Simulation summary

diamond cubic Si, H–Fe complex (H_i–Fe_i), charge +2, spin 3/2, about Cs symmetry, nucleus: Si with 4 Si at 2.34 to 2.36 Å, 4.79 Å from the atom with the most spin, mean of 2 alike
functional: r2SCAN on HSE06 geometries
remark: the isotropic part lacks core polarization
isotropic hyperfine interaction with the ²⁹Si nucleus: -2.12 MHz
anisotropic HF interaction constant b for ²⁹Si (defined by A∥ = a + 2b): -1.18 MHz